{"compound": "monolayer PtSeTe stacked on monolayer MoTeS", "method": "r2SCAN+rVV10 with HSE06 band edges", "remark": "unreliable, as it has next to no gap", "conduction band step from MoTeS to PtSeTe [eV]": 0.846}
{"compound": "Bi (01-12) [R-3m] grown on AlSb (110) [F-43m]", "method": "r2SCAN+rVV10", "shortest film–substrate distance [Å]": 2.81, "interface dipole potential [eV]": -0.520}
{"compound": "SrSnO₃ (001) [Pnma] grown on GaAs (110) [F-43m]", "method": "r2SCAN+rVV10", "work of interfacial separation [J/m2]": 1.37, "shortest film–substrate distance [Å]": 1.95, "interface dipole potential [eV]": -1.19}
{"compound": "La₂O₃ (0001) [P-3m1] grown on RbTbS₂ (0001) [R-3m]", "method": "r2SCAN+rVV10", "work of interfacial separation [J/m2]": 0.271, "shortest film–substrate distance [Å]": 3.17, "interface dipole potential [eV]": 0.696}